Simulation summary

| crystal | symmetry | theory | excess enthalpy over a mechanical mixture of F-43m HgTe and F-43m HgSe [meV/atom] |
|---|---|---|---|
| ordered HgTe0.5Se0.5 | P-4m2, No. 115 | HSE06 hybrid DFT | 12.13 |